r2SCAN meta-GGA run on SrCaMg4Ag2 (space group #25) (remark: doubtful: the cell and its end members may not have kept one structure) finished: enthalpy of mixing ΔH_mix from the Pmm2 end members SrCaAg6 and SrCaMg6 = -71.27 meV per atom